formula  symmetry  case  functional  remark  result  measured
monoclinic NiP₂Se₆  No. 5  -  r²SCAN+rVV10 and r²SCAN  -  elastic constant (C11) 79.0 GPa; elastic constant (C12) 22.9 GPa; elastic constant (C13) 5.4 GPa; elastic constant (C22) 80.3 GPa; elastic constant (C23) 5.6 GPa; elastic constant (C33) 32.5 GPa  -
LiF  Fm-3m  -  DFT-r2SCAN  -  energy above hull 0.0 meV/atom; cohesive energy 4.40 eV/atom; density 2.71 g/cm³  cohesive energy 4.4 eV per atom, density 2.6 g/cm³ (single crystal, 293 K)
rhombohedral Ni₂FePdO₆  No. 146  temperature: 300 K  r²SCAN+U  -  median free path (heat carriers) 64 nm; median speed (heat carriers) 3.5 km/s; median lifetime (heat carriers) 17 ps  -
rhombohedral AgScSeS  No. 160  -  HSE06+SOC  -  undoped conductivity over relaxation time (900 K) 0.00010 ×10¹⁸ per Ω m s  -
orthorhombic CdBeTe₂  No. 33  -  r²SCAN+rVV10 and r²SCAN  -  hole Frohlich coupling 0.617; hole polaron binding 16 meV; mean longitudinal polar phonon 25 meV  -
hexagonal LaPdIn  No. 189  -  DFT-r2SCAN  -  mean on site force constant (La) 76 N/m; mean on site force constant (Pd) 55 N/m; mean on site force constant (In) 79 N/m  -
monoclinic LiYP₄O₁₂  No. 15  -  DFT-r2SCAN  -  strongest Raman line 696 cm-1; strongest Raman line percent of area 23; strongest Raman line efficiency 44 ×10⁻⁹ per cm per sr; total Raman efficiency 190 ×10⁻⁹ per cm per sr; mean electronic permittivity 2.60  -
triclinic Lu₃Y₅O₁₂  No. 1  -  DFT-r2SCAN  signs depend on the cell's orientation  second-harmonic coefficient (d11) 0.17 pm/V; second-harmonic coefficient (d12) -0.12 pm/V; second-harmonic coefficient (d23) -0.12 pm/V; second-harmonic coefficient (d22) 0.11 pm/V; second-harmonic coefficient (d13) -0.04 pm/V; second-harmonic coefficient (d16) -0.03 pm/V  -